Calculated properties

AlN (P63mc), cleavage through a sheet of Sb on N sites in the (10-10) plane, wurtzite structure, 1.62 Sb per nm² or 1 per 4 primitive cells of the plane, neutral cell, cut between atomic planes 1.79 Å apart, with Al and N outermost on both sides by PBEsol on rescaled r²SCAN geometries (remark: not checked against measurements; may depend on the slab's thickness) → change in relaxed work of separation per Sb atom (bulk-to-surface segregation energy, negative if embrittling) -6.24 eV, relative change in relaxed cleavage energy compared with the pristine crystal -34.3 %, relaxed work of separation W_sep (both surfaces combined) 3.08 J m⁻²